Calculated properties

crystal, symmetry, system, theory, result
BaSr2AlO, P4/mmm, -, HSE06, density of states within about 0.2 eV of the Fermi level 0.737 states/eV per atom; elastic constant C11 48.24 GPa; elastic constant C12 49.53 GPa; elastic constant C13 19.37 GPa; elastic constant C33 68.55 GPa; elastic constant C44 29.30 GPa
TiAgNiAl, F4̄3m, in the unit cell of TiRhNiAl, optB88-vdW, density of states within about 0.2 eV of the Fermi level 0.534 states/eV per atom; mean Fermi velocity 3.354 10⁵ m/s; largest spin moment on one atom 0.000 μB
ordered Sn₀.₅Ge₀.₅, P3m1, -, vdW-DF3-opt1, density of states within about 0.2 eV of the Fermi level 0.158 states/eV per atom
CrB-type YGe, Cmcm, -1.2% [100] uniaxial strain, r2SCAN+SOC, "density of states within about 0.2 eV of the Fermi level 0.471 states/eV per atom; mean Fermi velocity 4.837 10⁵ m/s; energy relative to the unstrained cell 1.127 meV/atom; uniaxial stress, positive in tension -1.505 GPa"